{"compound": "amorphous oxide with a metal composition of In:Ga:Zn = 2:1:1", "system": "H atom (neighbours Zn at 1.85 Å (which has 4 O), In at 2.07 Å (5 O), In at 2.24 Å (5 O); nearest O at 2.85 and 2.85 Å) at an O vacancy holding two H (charge +2; as one H on metal and a hydroxyl; the missing O was bonded to 2 In and 2 Zn; nearest metals Zn at 1.9 Å, In at 2.2 Å, In at 2.2 Å, Zn at 2.6 Å and Zn at 3.5 Å)", "method": "HSE06 on r²SCAN geometries", "remark": "such values missed their lab check, which had only other elements; a learned potential made the glass", "²H quadrupolar coupling constant (C_Q) [MHz]": 0.030, "EFG tensor asymmetry": 0.80}